PET-OMat-S (machine-learned potential) predicts that ordered W0.5Mo0.5 (space group Fd-3m) has a compression modulus of 271 GPa.

HSE predicts that GaAl2Sb3 (space group P3m1) (P3m1 order with 33% unlike pairs) has a computed lowest direct band-gap energy E_dir of 0.988 eV and a total-energy difference E − E(ordered P63mc) of 0.002 meV/atom.

HSE gives LiBrI6 (space group R-3m) a computed lowest direct band-gap energy E_dir of 1.886 eV.

MACE-MPA-0 (machine-learned potential) predicts that Sm2Ni2In (space group Cmmm) has an average volume per atom of 21.7 Å³ per atom.